Crystal; Space group; System; Theory; Remark; Result
Ge3Si5; Cmm2; +1.6% uniaxial strain along [010], other dimensions held; Tersoff (force field); -; "strain energy per atom 2.925 meV per atom; σ (uniaxial, tension positive) 2.721 GPa"
RbOH; Cmcm; shear strain of +4.5% between the [010] and [001] directions; TPSS; doubtful: it relaxed to a cell whose proportions differ from the given one's by over 8%; CBM effective mass 0.52 mₑ
lithium magnesium manganese oxide LiMg6MnO8; P4/mmm; -; DFT-HSE06; -; net magnetization 0.2 μB per atom
MoWS2Se2; Pm; under biaxial strain of -1% in the (001) plane; GFN1-xTB (tight binding); doubtful; CBM effective mass 0.89 mₑ
titanium palladium silicide TiPdSi2; P2_1/m; under biaxial strain of -1.2% in the (100) plane; DFT-PBEsol; -; cell volume per atom 15 Å³/atom
TiMo2Ni9 intermetallic; R3m; -; DFT-PBE; -; D(E) averaged from about 0.4 eV below to about 0.4 eV above E_F 0.876 states/eV per atom
ruthenium cobalt nickel silicide RuCo2NiSi8; C2/m; under biaxial strain of +2% in the (100) plane; DFT-PBEsol; -; cell volume per atom 13 Å³/atom
NaCuH2S2; Pccm; -; WC; doubtful: it relaxed to a cell whose proportions differ from the given one's by over 8%; formation enthalpy -0.5 eV/atom
GeSb2Se4; -; 2D sheet, -0.75% in-plane biaxial strain; rev-vdW-DF2; doubtful; electron affinity χ 5.6 eV
TiSiC2; P3m1; P3m1 atomic arrangement with 38% mixed pairs; PET-OMAD-S (machine-learned potential); -; formation enthalpy -0.1 eV/atom
Pt2Pb7Sn intermetallic; Cm; under biaxial strain of -1% in the (001) plane; DFT-PBEsol; -; "lattice parameter a 9.314 Å; length of lattice vector b 9.298 Å; unit-cell parameter c 6.035 Å; density ρ 12.45 g cm⁻³; mean nearest-neighbour distance 2.851 Å; minimum first-shell distance around Pt 2.738 Å"
zirconium vanadium chloride ZrVCl6; Fm-3m; -; DFT-PBEsol; not the ground state; "directional harmonic mean hole mass ⟨1/m_h*⟩⁻¹ 2.644 mₑ; largest atomic spin magnetic moment 2.415 μB"